Calculated properties

At the HSE06 level, monoclinic Zr2HfN4 (space group Cm) (remark: doubtful: it includes the strain energy of another functional's geometry) shows an energy of mixing from Hf3N4 and Zr3N4 in the C2/m structure of 1.993 meV/atom.